formula; symmetry; system; theory; remark; result
La2Rh4GaSn3; #115; neutral rhodium vacancy (V_Rh) (site 2 of 3), supercell of 30 atoms; r2SCAN meta-GGA; -; density of states within about 0.4 eV of the Fermi level 0.615 states/eV per atom
YAgAl; #157; magnesium substituting for silver (Mg_Ag) (next to 6 Al and 3 Y), substitution level 1/9; DFT-LDA; -; density of states within about 0.4 eV of the Fermi level 0.586 states/eV per atom
WRh3; #194; gallium substituting for tungsten (Ga_W), doped with 25% gallium; GGA-PBEsol; -; density of states within about 0.4 eV of the Fermi level 0.754 states/eV per atom
HfNiSi2; #129; gold substituting for nickel (Au_Ni), substitution level 1/8; GGA-PBEsol; -; density of states within about 0.4 eV of the Fermi level 0.589 states/eV per atom
Fe5O8; #12; -; GGA-PBEsol; -; "density of states within about 0.4 eV of the Fermi level 0.652 states/eV per atom; spin polarisation near the Fermi level -71.48 %; largest spin moment on one atom 3.547 μB"
CaLaY2In8; R3m; -; GGA-PBEsol; -; "density of states within about 0.4 eV of the Fermi level 0.585 states/eV per atom; energy of mixing from CaY3In8 and CaLa3In8 in the R3m structure 8.187 meV/atom"
YZrAs; #129; -; GGA-PBEsol; -; density of states within about 0.4 eV of the Fermi level 0.804 states/eV per atom
Ca2Ni12P7; #174; tellurium substituting for phosphorus (Te_P) (9-fold site), substitution level 1/14; r2SCAN meta-GGA; doubtful: the average over energy may be far from the value at the Fermi level itself, and can even change the other way; density of states within about 0.4 eV of the Fermi level 0.526 states/eV per atom